Simulation summary

PET-MAD-S 1.6 (machine-learned potential) predicts that Mg3BN3 (P4/mmm) has a lowest optical phonon at the zone centre (negative if imaginary) of 157.4 cm⁻¹. PBEsol predicts that Sc6Si2C (Fm-3m) has a lowest optical phonon at the zone centre (negative if imaginary) of 95.07 cm⁻¹.